Simulation summary

- GeSi$_3$ in P$\bar{4}$m2, No. 115, +1.5% biaxial strain in the (100) plane: GFN1-xTB (tight binding) E$_{strain}$ 4.980 meV per atom, average in-plane stress (tensile positive) 2.310 GPa
- WC-type VC, +1% biaxial strain in the (0001) plane: MACE-MPA-0 (machine-learned potential) E$_{strain}$ 2.975 meV per atom, average in-plane stress (tensile positive) 5.007 GPa
- Li2TaNbO6 in R3, -1.5% uniaxial strain along [11-20]: MACE-MPA-0 (machine-learned potential) E$_{strain}$ 1.347 meV per atom, σ$_{uniaxial}$ (tensile > 0) -2.637 GPa
- HfPtPd$_2$Ge$_2$ in P2/m, No. 10, +2.4% shear strain between [100] and [010]: PET-OMAD-S (machine-learned potential) E$_{strain}$ 1.284 meV per atom, stress in shear 1.071 GPa
- InAlO$_3$ in R32, No. 155, -1% biaxial strain in the (10-10) plane: DFT-PBEsol E$_{strain}$ 2.491 meV per atom, average in-plane stress (tensile positive) -3.401 GPa
- WMoS$_4$ in P$\bar{6}$m2, No. 187, +1.5% uniaxial strain along [0001], other dimensions held: PET-OMAD-S+D3(BJ) (machine-learned potential) E$_{strain}$ 1.065 meV per atom, σ$_{uniaxial}$ (tensile > 0) 1.335 GPa
- W$_2$Mo$_2$Se$_7$Te in Pm, No. 6, +2% biaxial strain in the (001) plane: PBE+D3(BJ) E$_{strain}$ 10.25 meV per atom, average in-plane stress (tensile positive) 3.995 GPa
- SnGeSSe$_3$ in Pm, No. 6, +2.4% biaxial strain in the (001) plane: PBE+D3(BJ) E$_{strain}$ 8.946 meV per atom, average in-plane stress (tensile positive) 2.494 GPa
- TiTaNbCo$_9$ in P4mm, No. 99, +1% biaxial strain in the (001) plane: PET-OMat-S (machine-learned potential) E$_{strain}$ 1.925 meV per atom, average in-plane stress (tensile positive) 2.537 GPa
- In$_7$AlAs$_8$ in Pmm2, No. 25, +4.5% biaxial strain in the (001) plane, other dimensions held: DFT-PBEsol E$_{strain}$ 39.08 meV per atom, average in-plane stress (tensile positive) 4.607 GPa
- CdZn3STe3 in Pm, +2% biaxial strain in the (001) plane: PET-OMat-S (machine-learned potential) E$_{strain}$ 5.133 meV per atom, average in-plane stress (tensile positive) 1.394 GPa
- ScZnAlO$_4$ in R3m, No. 160, -3% biaxial strain in the (0001) plane, other dimensions held: rigid-ion Morse (force field) E$_{strain}$ 30.18 meV per atom, average in-plane stress (tensile positive) -16.38 GPa